Simulation summary

Within PET-OMat-S (machine-learned potential), Fe3Co2 in C2/m (+1% biaxial strain in the (010) plane) is found to have a volume of 12 Å³ per atom.
Within PBEsol, NaCl-type calcium selenide (+1.2% [111] uniaxial strain) is found to have a volume of 25 Å³ per atom.